Computed values

| Crystal | Functional | Remark | Energy of the surface-bond-breaking configuration relative to the lowest-energy intact configuration [eV] |
|---|---|---|---|
| 5-atom Rh cluster on α-cristobalite SiO2(101) with 4.9 Cl per 100 Å² | r2SCAN+rVV10 | this method missed its lab check; reactions weren't searched for, so a lower one may exist | -1.14 |